First-principles data

4H-GeC, neutral germanium vacancy (site 2 of 2), 32-atom cell, C-rich | AM05 (remark: doubtful: it includes the strain energy of another functional's geometry) | energy of formation 7.3 eV
Ru₂NbZr in P4/mmm, tetragonal, neutral ruthenium on the zirconium site, 32-atom cell, from the pure elements | PET-OMAD-S (machine-learned potential) | energy of formation 1.2 eV
HfAt₄ in P1̄, triclinic, neutral hafnium vacancy, 30-atom cell, Hf-rich | DFT-PBEsol (remark: doubtful: it includes the strain energy of another functional's geometry) | energy of formation 3.9 eV
Ga₄B₂As₅Sb in P3m1, trigonal, neutral arsenic on the boron site (site 2 of 2), 36-atom cell, from the pure elements | DFT (r2SCAN) | energy of formation -0.3 eV